DFT results

bixbyite In2O3 (space group Ia-3), Mg on In's site next to interstitial F, charge -1, spin 1/2, on the In site with 6 O at a mean 2.18 Å, about C1 symmetry, nucleus: In with 6 O at 2.15 to 2.28 Å and 1 F at 2.16 Å, 2.18 Å from the atom with the most spin by DD-PBE0 on HSE06 geometries (remark: a lower, rearranged state exists) → NQCC of ¹¹⁵In -104 MHz, ∫(ρ↑ − ρ↓) dV over the atom's Voronoi cell -0.005 electrons
InGaZnO4 (space group P2/m), vacancy of O next to a vacancy of O, Ga and Zn ordered in rows, charge +1, spin 1/2, on the O site with 3 In and 1 Zn at a mean 2.12 Å and the O site with 3 In and 1 Zn at a mean 2.12 Å, about C2h symmetry, nucleus: In with 5 O at 2.12 to 2.20 Å, with the most spin, mean of 2 alike by PBEsol on HSE06 geometries (remark: this charge is never the stable one) → NQCC of ¹¹⁵In 160 MHz, ∫(ρ↑ − ρ↓) dV over the atom's Voronoi cell 0.095 electrons